DFT results

PBEsol run on Li₂CaAg₂P₂(101̄1) (R3̄m), 7.3 Å film finished: conduction band minimum below the vacuum level = 3.1 eV
HSE06 run on Cd3Zn2SeTe4 (Imm2), (010) surface, 8.8 Å film finished: average nearest-neighbor distance ⟨dNN⟩ = 2.652 Å, slab thickness between the outermost nuclei = 7.496 Å, min. internuclear distance = 2.497 Å
HSE06 run on Ta₇W (P4̄m2) finished: average DOS within approximately ±0.4 eV of the Fermi level = 0.676 states/eV per atom
PBEsol run on ordered In₀.₅Al₀.₅P₀.₂₅As₀.₇₅ (P3m1), neutral antisite P on the In sublattice (site 2 of 2), 32-atom cell, from the pure elements finished: defect formation enthalpy ΔHf = 1.7 eV
r²SCAN run on ordered AgGa₀.₅Al₀.₅Se₂ (I4̄), Sn-on-Al substitution, 1 in 4 finished: substitution energy E_sub = 2.4 eV
r²SCAN run on Cs₂CaCdI₆, slab model of the (101̄0) surface, about 7 Å thick, with Br for the outermost I finished: conduction band minimum below the vacuum level = 2.4 eV
HSE06 run on V₃Mo(001) (Cmcm), 8.6 Å film finished: average DOS within approximately ±0.2 eV of the Fermi level = 0.816 states/eV per atom
PBEsol run on CoPt₂Ni₃ (P3m1) (remark: without LO-TO splitting) finished: highest optical phonon frequency at Γ = 287 cm^-1
HISS+SOC run on Ba₂HgO₂Br₂(010) (C2/m), 8.5 Å film finished: calculated band gap = 4.9 eV
LDA run on Zr₂N(101̄0) (P3̄m1), 11.3 Å film finished: electron work function = 2.5 eV
r²SCAN run on SrNiSi2 (R-3m), (10-10) surface, 5.6 Å film finished: average nearest-neighbor distance ⟨dNN⟩ = 2.467 Å, slab thickness between the outermost nuclei = 4.612 Å, min. internuclear distance = 2.183 Å
HSE03 run on SrScP(100) (P4/nmm), 4.2 Å film (remark: doubtful: it includes the strain energy of another functional's geometry) finished: surface energy per unit area = 0.7 J m-2
PBEsol run on InAl8 (I4/mmm), neutral In-on-Al antisite (next to 11 Al and 1 In), 27-atom cell, Al-rich finished: defect formation enthalpy ΔHf = 0.0 eV
r²SCAN run on Al₆Ge₅ (R3̄c), Pd-on-Al substitution, 1 in 24 finished: unit cell dimension a = 11.45 Å, lattice parameter c = 11.62 Å, average nearest-neighbor distance at the 5-coordinate dopant site = 2.624 Å, relative change in volume per atom = -0.620 %
SevenNet-l3i5 (machine-learned potential) run on Ca₂Zr₃O₈ (C2/m) finished: average volume per atom = 15 Å³ per atom
r²SCAN run on Sc₄AsTe₄ (I4/m) finished: C33 = 130.3 GPa, C44 = 26.22 GPa, Poisson's ratio (Voigt–Reuss–Hill average) = 0.224, longitudinal sound velocity vl (polycrystalline) = 4.353 km s⁻¹, shear sound speed (polycrystalline) = 2.596 km s⁻¹, Debye characteristic temperature from elastic data = 285.4 K
HSE06 run on AgInBi(110) (F4̄3m), 9.6 Å film (remark: doubtful) finished: average DOS within approximately ±0.2 eV of the Fermi level = 0.458 states/eV per atom
r²SCAN run on Mn₄PdPtNi₆ (C2/m) finished: theoretical density = 9.703 g cm⁻³, average nearest-neighbor distance ⟨dNN⟩ = 2.563 Å, unit cell dimension a = 7.489 Å, cell parameter along the b axis = 7.044 Å, lattice parameter c = 5.969 Å, β (conventional cell) = 108.3 degrees
r²SCAN run on In₃Ga₃AlAs₇ (P1), neutral antisite As on the In sublattice (site 2 of 3), 28-atom cell, from the pure elements finished: defect formation enthalpy ΔHf = 2.0 eV
r²SCAN run on α-AgVO3 (C2/c), (001) surface, 7.9 Å film finished: average nearest-neighbor distance ⟨dNN⟩ = 1.798 Å, slab thickness between the outermost nuclei = 7.722 Å, min. internuclear distance = 1.629 Å
DD-RSH-CAM run on CuAsO₄ (I4̄), Au-on-Cu substitution, 1 in 4 finished: calculated gap between the highest occupied and lowest unoccupied levels = 3.483 eV
HSE06 run on ferberite (FeWO₄) (P2/c), (001) face, 4.9 Å film finished: calculated band gap = 2.8 eV
SG4 run on Ta7Mo, (100) film, about 9 Å thick ({110} on the underlying cubic axes) finished: electron work function = 4.7 eV
PBEsol run on ordered Sn₀.₂₅Ge₀.₆₂₅Si₀.₁₂₅ (Pmm2), neutral antisite Sn on the Ge sublattice (site 1 of 5), 32-atom cell, from the pure elements finished: defect formation enthalpy ΔHf = 0.2 eV
r²SCAN run on Cs₄IrO₄(010) (C2/m), 10.0 Å film finished: valence band maximum below the vacuum level = 2.9 eV
MACE-MPA-0 (machine-learned potential) run on Ru₂Pt₃ (R3̄m) finished: formation enthalpy = 0.0 eV atom⁻¹
v2-sregTM run on Y2O3, (001) film, about 13 Å thick, with Sc for the outermost Y finished: calculated band gap = 3.4 eV
PBEsol run on ordered ZrSi₀.₂₅Ge₁.₇₅ (Cm) finished: longitudinal sound velocity vl (polycrystalline) = 5.712 km s⁻¹, shear sound speed (polycrystalline) = 3.412 km s⁻¹, Debye characteristic temperature from elastic data = 432.5 K
r²SCAN run on Ta3Si5C8 (P3m1), Nb substituting for Ta (site 1 of 3), 16.7% Nb finished: average DOS within approximately ±0.4 eV of the Fermi level = 0.292 states/eV per atom
MS-B86bl run on Rh₆In₃B₂Sn₂ (P6̄2m), neutral vacant Rh site, 26-atom cell, from the pure elements (remark: doubtful: it includes the strain energy of another functional's geometry) finished: defect formation enthalpy ΔHf = 1.9 eV
r²SCAN run on CoNiAg14 (Cmmm) finished: average DOS within approximately ±0.4 eV of the Fermi level = 0.351 states/eV per atom, spin polarization P close to the Fermi level = -1.43 %, maximum atom-resolved spin moment = 1.984 Bohr magnetons
r2SCAN+rVV10 run on Pt2S2SeTe (Cm), Bi substituting for Pt (next to 1 S, 2 Se and 3 Te), 1 in 12 finished: substitution energy E_sub = 1.5 eV